rhombohedral CsGeBr3 (space group R3m)
functional: an optimally tuned hybrid (PBE-based)
optimally tuned αSR: 41.2 %
spatial spread of the Wannier orbital on which the hybrid functional is tuned: 1.93 Å²

La8Ge3I8 (space group P-3m1, #164)
functional: r²SCAN
ΔEf: -1.43 eV per atom